Calculated properties

Compound, System, Theory, Remark, Result
the gas-phase dissociative electron attachment e⁻ + ZnMe(GeH3) → Zn(GeH3) + CH3⁻, -, PBE0-D3(BJ)//ωB97X-D3(BJ), not checked against measurements, thermochemical reaction threshold ΔE(0 K) 2.96 eV
α-Al2O3, "chromium substitutional on aluminum, charge 0, spin 3/2, about C3 symmetry, nucleus: Al with 6 O at 1.85 to 1.97 Å, 2.8 Å from the atom with the most spin, mean of 3 alike", r2SCAN on HSE06 geometries, the isotropic part lacks core polarization, a_iso(²⁷Al) 3.65 MHz; axial hyperfine coupling constant b of ²⁷Al with A∥ = a + 2b 0.90 MHz